DFT (LDA) predicts that Cd2ZnTe3 [C2, No. 5] has a volume of 31.3 Å³ per atom.
DFT-PBE gives Ti_{i} (q = 0) in Ti5Se4 [I4/m, No. 87] (27-atom cell) a density of states within about 0.4 eV of the Fermi level of 0.763 states/eV per atom.